Simulation summary

formula  symmetry  system  theory  remark  local magnetic moment on the W atom in charge state -3, within its PAW sphere [Bohr magnetons]
HZO (HfZrO₄)  Cmmm, orthorhombic  W(Hf)  DFT-r2SCAN  the spin is unsure  0.89